First-principles data

We ran DD-PBE0 + transition-state theory with r2SCAN prefactors on H at an interstitial site in low-density amorphous InGaZnO4, ρ = 5.53 g cm⁻³ (number of atoms: 168, sample index: 8) (remark: a learned potential made the glass; the activation energy is too high, to judge by measurements) and found that its activation energy of the defect's diffusivity at charge +1, 100 to 400 °C is 1.46 eV and its log D0 (base 10, D0 in cm²/s) from the Arrhenius relation D = D0 exp(-Ea/kT), q = +1, 100 to 400 °C is -0.8.